We ran HSE on trigonal CsCu$_{2}$NiCl$_{8}$ in P-3 and found that its largest sphere-integrated Ni moment magnitude is 1.54 μB, its largest sphere-integrated Cu moment magnitude is 0.69 μB and its largest sphere-integrated Cl moment magnitude is 0.20 μB.
We ran r²SCAN on monoclinic Sr$_{2}$Pd$_{6}$Sb in C2/m and found that its single-crystal elastic constant C46 is -8.0 GPa.
When HfZrPd2Cu2Ga2 in P-4m2 is calculated with r²SCAN, the absorption cross section per unit volume of a small sphere in water from 400 to 700 nm is 15 μm²/μm³ and the absorption cross section per unit volume of a small sphere in water from 700 to 1350 nm is 5.0 μm²/μm³.
When rhombohedral BaCaIrGa in R3m is calculated with r2SCAN+rVV10, the electric field gradient V$_{zz}$ at Ba is -9.17 ×10²¹ V/m², the Ba quadrupolar asymmetry parameter η$_{Q}$ is 0.00, the magnitude of e²qQ/h at the Ba site is 52.3 MHz, the frequency of the uppermost Ba NQR line is 26.2 MHz, the electric field gradient V$_{zz}$ at Ca is 0.23 ×10²¹ V/m² and the Ca quadrupolar asymmetry parameter η$_{Q}$ is 0.00.